Simulation summary

According to r²SCAN, B3 Ga1 P4 (P4̄3m, #215) has a formation energy per atom of -0.25 eV/atom. At the LDA level, the rutile HfO₂ (001) surface (9.6 Å thin film) shows a conduction band minimum below the vacuum level of 2.48 eV. As measured, HfO2 (phase not stated) has an electron affinity of 2.5 eV. At the MACE-MPA-0 (machine-learned potential) level, a neutral Ta vacancy in HfTaC2 (R-3m) (28-atom cell, from the pure elements) shows an E_form of 5.83 eV. At the GGA-PBEsol level, the (10-10) surface of Ge3Sn (P-3m1) (3.6 Å film, hydrogen-capped) shows an ionisation energy of 4.73 eV. At the MACE-MPA-0 (machine-learned potential) level, Hg6 Mg1 S1 Se1 Te6 Zn1 (R3m, #160) shows a modulus of rigidity (Hill average) of 14.58 GPa, a Young's modulus (Voigt–Reuss–Hill average) of 38.67 GPa, an elastic stiffness constant C11 of 61.37 GPa, an elastic stiffness constant C12 of 26.87 GPa, an elastic stiffness constant C13 of 23.42 GPa and an elastic stiffness constant C33 of 63.19 GPa. At the AM05 level, Fe substituting for Ir in IrCo3Si4 (R3) (1 in 4) (remark: doubtful: it includes the strain energy of another functional's geometry) shows a substitutional energy of -0.07 eV. According to GGA-PBE, the Pt2 Rh1 (0001) surface (P3̄m1, #164) (13.6 Å thin film) has a WF of 5.58 eV. At the GGA-PBEsol level, a neutral missing O atom (v_O) in C1 Hf2 O1 (R3̄m, #166) (supercell of 28 atoms) shows a mean outward relaxation of the nearest neighbours around the defect of -0.011 Å and a largest host-atom relaxation distance of 0.055 Å. According to rigid-ion Morse (force field), the ordered Mg₀.₆Zn₀.₄O (100) surface (C2/m, #12) (13.1 Å thin film) has a γ_surf of 2.77 J m⁻². At the GGA-PBE level, a neutral missing Si atom (v_Si) (next to 2 Ge, 7 Si, 2 Ta and 3 Ti) in Ge2 Si4 Ta2 Ti1 (C2, #5) (supercell of 27 atoms) shows a density of states within about 0.4 eV of the Fermi energy of 0.383 states/eV per atom. At the GGA-PBE level, hexagonal Na3Sb (P63/mmc) (remark: doubtful: it includes the strain energy of another functional's geometry) shows a formation energy per atom of -0.44 eV/atom. Experimentally, Na3Sb (P63/mmc) has a formation enthalpy of -219.5 kJ/mol (298 K). According to RPBE, a sheet of NbSe2 (P63/mmc) (1 layer) has a density of states within about 0.2 eV of the Fermi energy of 0.871 states/eV per atom.